Task: estimate the PBE0-D3(BJ) result for gaseous VI4.
Answer: V-I distance (centre to ligand) 2.485 Å, intrinsic atomic orbital charge on the central V 0.83 e and Bader charge on the central V 1.45 e